Computed values

- BeSn2F6 (space group C2): r²SCAN+rVV10 theoretical density 4.40 g cm⁻³, signed distance to the hull of all other phases (positive above) 32 meV atom⁻¹, atomization energy per atom 4.56 eV atom⁻¹
- La4UReRu (space group Cc): r2SCAN meta-GGA formation energy from the elements -0.1 eV atom⁻¹
- Rb2HgSnSe4 (space group I-42m, No. 121): r2SCAN meta-GGA high-frequency dielectric constant ε∞ 5.41, wavenumber of the softest optical phonon 36 cm-1, maximum phonon frequency ω_max at Γ (with NAC) 250 cm-1, maximum principal refractive index n_max 2.62, mean Born effective charge Z* of tin 2.74 e
- RbGa3Ge3Te2 (space group Amm2, No. 38): r2SCAN meta-GGA volume 28 Å3/atom
- Pb2SnBr6 (space group C2/m, No. 12): HSE06 hybrid DFT calculated band gap Eg 2.5 eV
- InSb2S4Cl (space group C2/m, No. 12): HSE06 hybrid DFT calculated minimum vertical gap between the valence and conduction bands 1.94 eV
- NaZrMnH6 (space group P63mc, No. 186): DD-r²SCANH with spin-orbit coupling Eg^dir − Eg (DD-r2SCANH) 0.00 eV
- LuAgS2 (space group I41md, No. 109): HSE06 hybrid DFT calculated band gap Eg 1.9 eV